Relaxed structures from a DFT study of an adatom of K on free-standing monolayer PdSe2 (pentagonal)

They can include metastable forms and reference structures, such as a clean host or a free molecule. Learned potentials proposed many of the starting structures, and made any amorphous part.

A slab (KPd24Se48, net moment 1 μB), relaxed in rev-vdW-DF2:
73
Lattice="17.0348 11.7633 0 -17.0348 11.7633 0 0 0 18" pbc="T T F"
Se -1.277 1.438 7.296
Se -2.865 4.384 7.251
Se -6.943 7.315 7.319
Se -1.24 7.319 7.331
Se 8.464 16.113 7.341
Se 2.824 4.349 7.415
Se 4.443 7.285 7.416
Se 10.124 7.292 7.436
Se -8.545 10.242 7.367
Se 2.832 10.228 7.396
Se 8.502 10.22 7.408
Se -2.853 10.254 7.363
Se -12.614 13.162 7.4
Se -6.92 13.188 7.391
Se -1.237 13.187 7.41
Se 4.436 13.166 7.405
Se 10.096 13.163 7.36
Se -8.53 16.119 7.417
Se 2.82 16.098 7.416
Se 4.423 19.053 7.42
Se -14.231 10.189 7.493
Se 14.284 10.241 7.548
Se -2.837 16.135 7.464
Se -1.211 19.063 7.537
Pd -0.654 3.68 8.031
Pd -9.15 6.592 8.127
Pd -3.474 6.605 8.071
Pd -6.314 9.541 8.116
Pd -0.633 9.542 8.139
Pd 13.569 12.496 8.148
Pd 10.69 15.428 8.082
Pd 5.041 3.639 8.185
Pd 2.21 6.593 8.166
Pd 7.892 6.59 8.197
Pd -11.978 9.521 8.194
Pd 5.053 9.525 8.184
Pd 10.734 9.537 8.187
Pd -14.804 12.439 8.247
Pd -9.145 12.474 8.159
Pd -3.467 12.48 8.163
Pd 2.213 12.461 8.177
Pd 7.884 12.465 8.16
Pd -6.305 15.418 8.191
Pd -0.618 15.406 8.226
Pd 5.051 15.404 8.172
Pd 2.225 18.328 8.24
Pd -3.455 18.362 8.253
Pd -0.572 21.251 8.409
Se -4.109 2.992 8.795
Se -5.705 5.902 8.837
Se 1.535 2.928 8.896
Se -0.035 5.898 8.874
Se -9.741 8.827 8.923
Se -4.088 8.835 8.881
Se 1.586 8.83 8.925
Se -11.367 11.771 8.938
Se -5.696 11.768 8.916
Se -0.018 11.767 8.94
Se 5.664 11.767 8.948
Se 11.339 11.79 8.928
Se -9.762 14.704 8.944
Se 7.283 14.711 8.921
Se 5.674 17.644 8.936
Se 5.665 5.878 8.958
Se 7.278 8.83 8.963
Se -4.084 14.707 8.966
Se 1.613 14.692 8.969
Se 0.008 17.621 9.045
Se -5.694 17.652 8.984
Se -4.089 20.606 9.007
Se 1.666 20.542 9.102
Se 0.153 23.414 9.279
K -1.634 2.085 10.749

A slab (KPd24Se48, charge -1), relaxed in rev-vdW-DF2:
73
Lattice="17.0348 11.7633 0 -17.0348 11.7633 0 0 0 18" pbc="T T F"
Se -1.375 1.443 7.282
Se -2.862 4.384 7.275
Se -6.97 7.329 7.36
Se -1.217 7.323 7.424
Se 8.421 16.106 7.426
Se -8.568 10.253 7.456
Se -2.838 10.282 7.46
Se 10.082 13.142 7.508
Se -6.925 13.218 7.504
Se 4.416 7.267 7.641
Se 10.131 7.308 7.642
Se 2.822 10.214 7.615
Se 8.505 10.213 7.606
Se -12.678 13.152 7.576
Se -1.216 13.221 7.615
Se 4.418 13.158 7.632
Se -8.53 16.135 7.584
Se 2.768 4.299 7.682
Se 2.804 16.092 7.68
Se -2.792 16.191 7.722
Se 4.383 19.056 7.673
Se -14.273 10.135 7.864
Se 14.469 10.324 7.971
Se -1.161 19.144 7.977
Pd -0.692 3.646 8.122
Pd -3.473 6.611 8.094
Pd 10.664 15.437 8.13
Pd -9.153 6.592 8.226
Pd -6.324 9.552 8.165
Pd -0.644 9.542 8.279
Pd -9.148 12.48 8.269
Pd -3.462 12.496 8.29
Pd 7.875 12.461 8.33
Pd 13.533 12.537 8.311
Pd -6.302 15.433 8.348
Pd 5.013 3.619 8.382
Pd 2.179 6.566 8.378
Pd 7.89 6.591 8.387
Pd -11.971 9.513 8.416
Pd 5.042 9.51 8.397
Pd 10.749 9.556 8.386
Pd 2.202 12.444 8.41
Pd 5.049 15.395 8.38
Pd -0.603 15.415 8.506
Pd -3.431 18.401 8.54
Pd -14.794 12.4 8.586
Pd 2.233 18.31 8.578
Se -4.13 3.051 8.847
Se -5.702 5.909 8.846
Se -4.102 8.836 8.925
Se -0.086 5.862 8.996
Se -9.706 8.828 9.048
Se -5.699 11.764 8.994
Pd -0.476 21.283 8.987
Se 1.417 2.863 9.135
Se 1.547 8.806 9.114
Se -11.36 11.783 9.083
Se -0.04 11.751 9.134
Se 11.329 11.818 9.126
Se -9.769 14.693 9.085
Se -4.091 14.707 9.13
Se 7.303 14.718 9.066
Se 5.706 17.636 9.118
Se 5.665 5.854 9.151
Se 7.275 8.823 9.161
Se 5.669 11.755 9.152
Se 1.623 14.667 9.232
Se -5.691 17.659 9.179
Se -4.083 20.652 9.254
Se 0.026 17.6 9.407
Se 1.755 20.495 9.57
Se -16.516 11.502 10.104
K -1.681 1.845 10.725
